Task: estimate the DFT (r2SCAN) result for gamma-Sr2GeSe4 (-1.5% (001) biaxial strain).
Answer: lowest optical phonon frequency at Γ (imaginary shown as negative) 41.06 cm-1, mean high-frequency relative permittivity 5.501 and long-wavelength refractive index n∞ averaged over polarisation directions 2.345

Q: What does DFT (LDA) give for K2SeI4 (space group #139)?
A: The lowest optical phonon frequency at Γ (imaginary shown as negative) is 32.19 cm-1, the mean high-frequency relative permittivity is 5.231 and the long-wavelength refractive index n∞ averaged over polarisation directions is 2.287.